{"formula": "SrRh2Sb2", "sg": "P3221", "xc": "HSE12s", "volume [Å³ per atom]": 24}
{"formula": "Co₂NiAl", "sg": "P4/mmm", "case": "at 3 GPa", "xc": "DFT (PBEsol)", "remark": "without LO-TO splitting", "highest zone-center phonon [cm⁻¹]": 366}
{"formula": "SbLaO₃", "sg": "R3m", "xc": "DFT (PBEsol)", "density [g/cm³]": 5.016, "mean distance to the nearest neighbour [Å]": 2.048, "lattice constant a [Å]": 6.546, "lattice constant c [Å]": 8.261, "mean distance from the La site to its 6 nearest neighbours [Å]": 2.432}
{"formula": "Mg3Al3Sb3SO2", "sg": "Cm", "xc": "r²SCAN-L", "remark": "doubtful: the cell's symmetry or starting geometry may have kept it from a lower structure", "density of states within about 0.4 eV of the Fermi level [states/eV per atom]": 0.084}
{"formula": "Y₃C", "sg": "Immm", "xc": "r2SCAN meta-GGA", "density of states within about 0.2 eV of the Fermi level [states/eV per atom]": 1.143, "mean Fermi velocity [10⁵ m/s]": 2.141}
{"formula": "SrGaB₂O₆", "sg": "R3̄", "case": "ε_biax = -0.5% in the (0001) plane", "xc": "PET-OMat-S (machine-learned potential)", "lowest optical phonon at the zone centre (negative if imaginary) [cm⁻¹]": 122.7}
{"formula": "Y₂GaAlC", "sg": "P4/mmm", "xc": "vdW-DF2", "density of states within about 0.2 eV of the Fermi level [states/eV per atom]": 0.272}
{"formula": "CaZrPbO₅", "sg": "P1̄", "case": "uniaxial strain ε = +1.2% along [100]", "xc": "r2SCAN meta-GGA", "volume [Å³ per atom]": 14}
{"formula": "InAl3AsSb3", "sg": "Cm", "case": "+3% biaxial strain in the (001) plane", "xc": "M06", "calculated smallest direct gap [eV]": 1.131}
{"formula": "Cs₆OTeS", "sg": "P3m1", "xc": "DFT (PBEsol)", "formation energy [eV per atom]": -1.0}
{"formula": "Ga₂SnS", "sg": "I4̄2d", "xc": "r²SCAN+SOC", "hole mass (harmonic mean over directions) [m_e]": 0.507}
{"formula": "Sn₂TaSe₄Te₂", "sg": "C2/m", "case": "ε_biax = +0.5% in the (001) plane", "xc": "rVV10", "volume [Å³ per atom]": 28}